Simulation summary

Calculations on C on Al's site next to Ge on Al's site in alpha-Al2O3 in R-3c (charge -1, spin 1/2, about C3 symmetry, nucleus: Al with 6 O at 1.84 to 2.00 Å, 4.4 Å from the atom with the most spin, mean of 3 alike) with DFT-HSE06 (remark: this charge is never the stable one; the isotropic part lacks core polarization) yield an aluminum-27 A-tensor principal value closest to zero of 6.27 MHz, an aluminum-27 A-tensor principal value ranked second by magnitude of 6.40 MHz and an aluminum-27 A-tensor principal value with the largest magnitude of 8.08 MHz.
Calculations on nitrogen-site sulfur neighboring aluminum-site germanium in wurtzite AlN in P63mc, No. 186 (charge +1, spin 1/2, about Cs symmetry, nucleus: Al with 4 N at 1.88 to 1.92 Å, 2.67 Å from the atom with the most spin, mean of 2 alike) with DFT-HSE06 (remark: this charge is never the stable one; the isotropic part lacks core polarization) yield an aluminum-27 A-tensor principal value closest to zero of -7.01 MHz, an aluminum-27 A-tensor principal value ranked second by magnitude of -16.0 MHz and an aluminum-27 A-tensor principal value with the largest magnitude of -16.0 MHz.